Simulation summary

Ag_Al substitution at the Σ3 (111)[11̄0] STGB in CsCl-type RuAl, solute coverage 1.62 atoms/nm² | r2SCAN + Landauer transport (remark: this method missed its lab check on pure metals' clean boundaries; may not be converged) | ΔRA relative to the clean boundary -0.25 fΩ m² | AR 1.25 fΩ m² | mean electron reflectivity 63.5 % | Landauer conductance divided by cross-sectional area 0.5067 ×10¹⁵ S/m²
bare Mo(110) substrate, ordered monolayer of the sulfonic acid C10H5F17O3S (R-SO3H → RSO3* + ½ H2, R = 1H,1H,2H,2H-perfluorodecyl), molecular coverage 3.58 nm⁻², 1 per periodic cell | rev-vdW-DF2 (remark: this kind of calculation missed its lab check; such changes were mostly too negative) | ΔΦ -0.08 eV
hexagonal lanthanum oxide (P3̄m1, No. 164), O self-interstitial next to a substitutional Y impurity at the La site, charge -2, at a 4-fold site of O, C1 symmetry, atom: the defect's O, with 1 Y, 3 La and 4 O as neighbours | r2SCAN (remark: the structure may be metastable in r2SCAN) | single-atom spring constant k_max along the stiffest direction with all other atoms clamped 11.3 eV/Å² | on-site force constant along the intermediate principal axis (all other atoms fixed) 9.25 eV/Å² | minimum principal value of the onsite force-constant tensor Φ_ii (all other atoms clamped) 8.13 eV/Å²
bare tetragonal SrTiO3(001), SrO-ended, ordered monolayer of the alcohol C8H18O (R-OH → RO* + H*, R = octyl, H* on a surface anion) | r2SCAN+rVV10 on rev-vdW-DF2 geometries (remark: this kind of calculation missed its lab check) | grafting density σ with the lower energy per molecule (tested at 3.3 and 4.95) 3.30 molecules/nm²
β-Ga₂O₃, clean (010) surface, ordered monolayer of the sulfonic acid C18H38O3S (R-SO3H → RSO3* + H*, R = octadecyl, H* on a surface anion) | rev-vdW-DF2 (remark: this kind of calculation missed its lab check) | packing density with the lowest energy per molecule among 1.46, 2.91 and 4.37 1.46 molecules/nm²
zinc-blende GaAs (F-43m), Fe on Ga's site, net spin 5 μB at charge 0 and 4 μB at charge -1 | HSE06 | acceptor ionization energy (0/-1) 0.34 eV | (0/-1) charge transition level below the CBM 1.01 eV; vs expt.: GaAs (F-43m): defect level above the valence band = 0.37 eV (for Fe, deep acceptor, one of two Fe levels), defect level below the conduction band = 0.85 eV (for Fe, 218 K, acceptor, substitutional, DLOS)
CaMgSi₂O₆ (amorphous), reaction Si-O + NH3 → Si-NH2 + H-O of one molecule with one Si-O bond, at one 1.6 Å bond picked as typical, with the attacked Si bonded to 4 O, and the leaving O to 1 Si, 1 Mg and 1 Ca at angles of 118° and 144° to the bond | transition-state theory on r2SCAN+rVV10 (remark: not checked against measurements; a learned potential made the glass; other bonds change too; may be several orders of magnitude too high; the search is unsure in glasses with a metal; includes the molecule's move from another atom, where it may react more easily; leaves out any barrier to the bond's final parting; no tunnelling or back reaction) | decadic logarithm of the rate coefficient in s⁻¹ for a molecule in the site neighbouring the bond at 25 °C -10.6
amorphous indium gallium zinc oxide with an atomic ratio of In:Ga:Zn = 1:1:4, Ga atom (with a share of the trapped electrons; neighbours O at 1.89, 1.90 and 2.00 Å; nearest metal Ga at 2.65 Å; 1.51 Å from the defect) at an O vacancy (charge 0; the missing O was bonded to 2 Ga and 2 Zn; nearest metals Ga at 1.5 Å, Ga at 1.6 Å, Zn at 2.5 Å, Zn at 2.8 Å and Zn at 3.3 Å) | r2SCAN ΔSCF (remark: not checked against measurements; a learned potential made the glass; includes a lasting rearrangement of the glass) | Ga 2p core-level binding energy shift relative to the Ga average in the defect-free film -0.49 eV
gas-phase abstraction Ti(CH3CH(CH3)O)4 + CH3 → Ti(CH3CH(CH3)O)3(CH3C(CH3)O) + CH4 | transition-state theory with Eckart tunneling on r2SCAN-D4//ωB97X-D3(BJ) (remark: not checked against measurements) | log10 rate constant (cm3 molecule-1 s-1, 100 °C, high-P limit) -14.0 | log10 rate constant (cm3 molecule-1 s-1, 200 °C, high-P limit) -13.8 | log10 rate constant (cm3 molecule-1 s-1, 300 °C, high-P limit) -13.5 | log10 rate constant (cm3 molecule-1 s-1, 400 °C, high-P limit) -13.3
CH₂-bridged OSG (SiCOH) with CH₂ at 25% of the bridging sites (modeled as Si₃₂C₁₆O₄₈H₃₂), reaction Si-O + H2S → Si-SH + H-O of one molecule with one Si-O bond, representative scissile bond of 1.62 Å, attacked Si center bearing 3 O and 1 C, departing O 2-fold coordinated by Si with a bond angle of 133° | r2SCAN+rVV10 (remark: the glass is a bond-switching model) | change in zero-point energy on forming the prereaction complex from the gas-phase molecule and the empty glass 0.06 eV
gas-phase dissociation Co(CO)2(NO)(PMe3)⁻ → Co(CO)2(PMe3)⁻ + NO | ωB97M-V//ωB97X-D3(BJ) (remark: not checked against measurements; the double hybrid and the other functionals disagree; spin-contaminated) | dissociation energy (T = 0 K) 1.79 eV
pristine Ir(111) surface, reaction OMe* → H2C=O* + H* (ligand's decomposition on a metal; following MeOH → OMe* + H), in-plane supercell area 1.02 nm² | transition-state theory on r2SCAN+rVV10 | base-10 logarithm of the barrier-crossing rate constant in s⁻¹ at 100 °C 11.1 | base-10 logarithm of the barrier-crossing rate constant in s⁻¹ at 200 °C 11.4 | base-10 logarithm of the barrier-crossing rate constant in s⁻¹ at 300 °C 11.6 | base-10 logarithm of the barrier-crossing rate constant in s⁻¹ at 400 °C 11.8
bare Ge(001) slab with the (2×1) reconstruction, band of the antisymmetric P-H stretch of PH2 bonded to Ge (one mode per cell) at the reacting site after the step PH3(g) → PH2* + H* (at the two atoms of one dimer (bare Ge and bare Ge)), 2.6 nm² per periodic cell | rev-vdW-DF2 (remark: the product may have lower forms) | bond length averaged over the stretching bonds 1.437 angstrom
wurtzite GaN (P63mc), Sn on Ga's site next to a vacancy of Ga, charge +1, spin 3/2, about Cs symmetry, nucleus: Ga with 4 N at 1.93 to 1.95 Å, 1.93 Å from the atom with the most spin, mean of 2 alike, the higher in isotropic coupling's size of 2 such | r2SCAN on HSE06 geometries (remark: the ground state is unsure) | ⁶⁹Ga quadrupolar coupling constant C_Q 8.99 MHz | ∫(ρ↑ − ρ↓) dV over the atom's Voronoi cell -0.006 electrons
non-crystalline In-Zn oxide of metal composition In:Zn = 1:3, Zn atom (with a share of the trapped electrons; neighbours O at 1.91, 1.99 and 1.99 Å; nearest metal In at 2.62 Å; 4.74 Å from the defect) at interstitial H (charge -1; as a hydroxyl; nearest metals Zn at 2.3 Å, Zn at 2.5 Å, Zn at 2.7 Å, In at 2.7 Å and In at 2.7 Å) | LAK ΔSCF on r2SCAN geometries (remark: not checked against measurements; a learned potential made the glass; it may ionize in a larger cell; metals trap two of the electrons, and in HSE06 such forms are almost never as stable as charge +1; without the cell's charged background, about 0.2 eV higher per unit of positive charge) | Zn 2p core-level binding energy shift relative to the Zn average in the defect-free film -0.06 eV
Al7 B1 N8 (Cm, No. 8), substitutional Cr impurity at the Al site, ordered alloy, Wyckoff position 4b, coordinated by 4 N at an average distance of 1.90 Å | DD-RSH-CAM | shortest Cr–N bond length, q = -3 2.05 angstrom | off-center displacement of Cr (charge state -3) 0.36 angstrom